DFT results

Task: estimate the DFT (r2SCAN) result for BiKSI$_{2}$ (P2$_{1}$/m).
Answer: E$_{form}$ -0.9 eV/atom

Task: estimate the DFT (r2SCAN) result for NbFeCsSe$_{4}$ (I$\bar{4}$).
Answer: E$_{form}$ -1.0 eV/atom

Q: What does DFT-PBE give for Na$_{5}$SiAs$_{3}$ (C2/m) (ISPIN = 1)?
A: The E$_{form}$ is -0.4 eV/atom.

Task: estimate the DFT (r2SCAN) result for FeMn$_{5}$C$_{3}$ (Pmn2$_{1}$).
Answer: E$_{form}$ 0.0 eV/atom

Task: estimate the r2SCAN+rVV10 result for CuLu$_{2}$TlS$_{4}$ (Cmcm).
Answer: E$_{form}$ -1.6 eV/atom

Task: estimate the DFT (r2SCAN) result for CrCo$_{3}$AgSe$_{5}$ (P3m1).
Answer: E$_{form}$ -0.4 eV/atom

Q: What does DFT (r2SCAN) give for AlAuHf (R3m)?
A: The E$_{form}$ is -0.6 eV/atom.

Q: What does r2SCAN+rVV10 give for AuCsClF$_{2}$ (C2/m)?
A: The E$_{form}$ is -1.7 eV/atom.

Task: estimate the DFT (r2SCAN) result for CoFeSi (Immm).
Answer: E$_{form}$ -0.3 eV/atom

Task: estimate the r2SCAN+rVV10 result for CuKSe (P2$_{1}$/c).
Answer: E$_{form}$ -0.7 eV/atom

Task: estimate the DFT (r2SCAN) result for Ga$_{3}$Ti$_{5}$ (P6$_{3}$/mcm).
Answer: E$_{form}$ -0.5 eV/atom

Q: What does DFT (r2SCAN) give for RhNbTi$_{2}$ (Fm$\bar{3}$m)?
A: The E$_{form}$ is -0.4 eV/atom.

Q: What does DFT (r2SCAN) give for CuGdSb$_{2}$ (P4/nmm)?
A: The E$_{form}$ is -0.7 eV/atom.

Q: What does r2SCAN+U give for CoSrGe$_{2}$O$_{6}$ (P6$_{3}$)?
A: The E$_{form}$ is -2.1 eV/atom.

Task: estimate the DFT (r2SCAN) result for Rb3NaMo2O8 (P-3m1).
Answer: E$_{form}$ -2.3 eV/atom

Task: estimate the r2SCAN+U+rVV10 result for Ga2GeO5 (Cc).
Answer: E$_{form}$ -2.1 eV/atom

Q: What does r2SCAN+U give for MnCrO2(OH)2 (P1)?
A: The E$_{form}$ is -1.8 eV/atom.

Task: estimate the DFT (r2SCAN) result for HfCaNa$_{2}$H$_{8}$ (I$\bar{4}$).
Answer: E$_{form}$ -0.4 eV/atom

Q: What does r2SCAN+U give for Mn$_{3}$Cu$_{2}$F$_{10}$ (P$\bar{1}$)?
A: The E$_{form}$ is -2.5 eV/atom.

Q: What does r2SCAN+rVV10 give for PaCuCs$_{2}$Se$_{4}$ (Fddd)?
A: The E$_{form}$ is -1.2 eV/atom.

Task: estimate the r2SCAN+rVV10 result for UK$_{2}$S$_{4}$ (I4/mmm).
Answer: E$_{form}$ -1.5 eV/atom

Q: What does r2SCAN+rVV10 give for BiAuCs$_{2}$ (Cmme)?
A: The E$_{form}$ is -0.5 eV/atom.

Task: estimate the r2SCAN+rVV10 result for Cs$_{2}$SO$_{4}$ (P6$_{3}$mc).
Answer: E$_{form}$ -2.1 eV/atom
In experiments on Cs2SO4 (orthorhombic, Pnma), the formation enthalpy is -1444.3 kJ/mol (298 K).

Task: estimate the DFT (r2SCAN) result for Pt(CN)2 (Cmmm).
Answer: E$_{form}$ 0.2 eV/atom